Calculated properties

## monoclinic MgCd2ZnSO3 (Pm, monoclinic)
rMS-RPBEl results
remark: doubtful: it includes the strain energy of another functional's geometry
energy of mixing from MgCd2ZnO4 and MgCd2ZnS4 in the Pm structure: -3.712 meV/atom